Simulation summary

Q: What does TM give for DyNi2Pb [Fm-3m]?
A: The density of states within about 0.2 eV of the Fermi energy is 2.294 states/eV per atom, the Fermi-surface average of vF is 1.190 10⁵ m/s, the spin polarization around the Fermi energy is -70.00 % and the maximum site-projected spin moment is 4.656 Bohr magnetons.

Q: What does revTPSS give for Au2Al [P63/mmc, hexagonal]?
A: The density of states within about 0.2 eV of the Fermi energy is 0.230 states/eV per atom.

Task: estimate the PBEsol result for PbHg4S3Te2 [I4/mmm, tetragonal].
Answer: density of states within about 0.2 eV of the Fermi energy 0.345 states/eV per atom

Task: estimate the LDA (VWN) result for Co4Ag3Al [Cm, monoclinic].
Answer: density of states within about 0.2 eV of the Fermi energy 1.009 states/eV per atom, spin polarization around the Fermi energy -61.48 % and maximum site-projected spin moment 1.573 Bohr magnetons

Task: estimate the PBEsol result for CoPt2Cu2Al [Fmm2, orthorhombic] (P = 6 GPa).
Answer: density of states within about 0.2 eV of the Fermi energy 0.810 states/eV per atom, spin polarization around the Fermi energy -28.69 % and maximum site-projected spin moment 1.061 Bohr magnetons

Task: estimate the WC result for Ga2AlNAs2 [P-3m1, trigonal].
Answer: density of states within about 0.2 eV of the Fermi energy 0.351 states/eV per atom

Task: estimate the GFN1-xTB (tight binding) result for AlB4NP4 [R3m, rhombohedral] (P = 5 GPa).
Answer: density of states within about 0.2 eV of the Fermi energy 0.120 states/eV per atom

Q: What does LDA give for CoPtNi2Al4 [I4mm]?
A: The density of states within about 0.2 eV of the Fermi energy is 0.601 states/eV per atom.

Q: What does LDA give for Ba3Ga4Pb2 [C2/m, monoclinic]?
A: The density of states within about 0.2 eV of the Fermi energy is 0.452 states/eV per atom.

Q: What does OFR2 give for CaAu5Ge2 [Immm, orthorhombic]?
A: The density of states within about 0.2 eV of the Fermi energy is 0.318 states/eV per atom.

Task: estimate the PBEsol result for ZrNb2MoC4 [R-3m, rhombohedral].
Answer: density of states within about 0.2 eV of the Fermi energy 0.358 states/eV per atom

Q: What does PBEsol give for Ag2CuIn4 [C2/m, monoclinic] (P = 1 GPa)?
A: The density of states within about 0.2 eV of the Fermi energy is 0.362 states/eV per atom.

Q: What does r2SCAN give for HfCdMg2 [P4/mmm] (on the lattice of TiCdMg2)?
A: The density of states within about 0.2 eV of the Fermi energy is 0.612 states/eV per atom, the Fermi-surface average of vF is 4.815 10⁵ m/s, the c11 is 104.2 GPa, the c12 is 103.9 GPa, the c13 is 67.12 GPa and the c33 is 119.1 GPa.

Q: What does LDA give for YCo [Cmcm, orthorhombic] (-3% strain applied along the [100] axis)?
A: The density of states within about 0.2 eV of the Fermi energy is 0.996 states/eV per atom and the Fermi-surface average of vF is 1.727 10⁵ m/s.

Q: What does OFR2 give for FeCo4In5 [P4/mmm, tetragonal]?
A: The density of states within about 0.2 eV of the Fermi energy is 0.680 states/eV per atom, the spin polarization around the Fermi energy is -18.53 % and the maximum site-projected spin moment is 2.600 Bohr magnetons.

Q: What does SG4 give for LaZrN2 [R-3m, rhombohedral]?
A: The density of states within about 0.2 eV of the Fermi energy is 0.265 states/eV per atom and the Fermi-surface average of vF is 7.457 10⁵ m/s.